DFT results

zinc-blende ZnSe in F-43m, Ge on Zn's site, neutral by PBEsol (remark: from a small supercell, whose images affect the defect strongly) => Ge–Se distance to the 4 nearest Se neighbors 2.65 Å, k$_{stretch}$(Ge–Se) for the 4 nearest Se atoms 3.9 eV/Å²